Calculated properties

| Compound | Symmetry | Functional | HSE06 electron DOS mass [m₀] |
|---|---|---|---|
| N2 Si1 Sr1 | P2_1/c | HSE06 with spin-orbit coupling where it matters, at 300 K | 0.43 |